Formula, Case, Theory, Remark, Initial-state Ga 1s binding-energy shift (relative to its element's mean in the defect-free film) [eV], Initial-state Ga 1s binding-energy shift (relative to the same atom without the defect) [eV]
InGaZnO4 in the amorphous phase, "Ga atom (bonded to 4 O; 3.93 Å from the defect) at an O vacancy (charge 0; the missing O was bonded to 2 In and 1 Ga; nearest metals In at 1.9 Å, In at 1.9 Å, Ga at 3.0 Å, In at 3.1 Å and Ga at 3.5 Å)", r²SCAN, not checked against measurements; a learned potential made the glass; with the core hole its sign may differ, 0.21, 0.06